DFT results

r2SCAN+rVV10 predicts that a Ga atom (bonded to 3 C, and to 3 Co of the surface) of intact adsorbed GaMe3 on pristine Co(0001) (surface concentration Γ = 1.19 nm⁻²) (remark: at best metastable, as a reacted form is lower) has a shortest Ga-C bond distance of 2.00 Å, a maximum bond distance r_max(Ga–C) of 2.07 Å, a distance from Ga to the nearest surface Co atom of 2.57 Å, a distance from Ga to the farthest surface Co atom bonded to it of 2.59 Å and a height h above the top non-H atom of the adsorbate-free slab of 2.2 Å.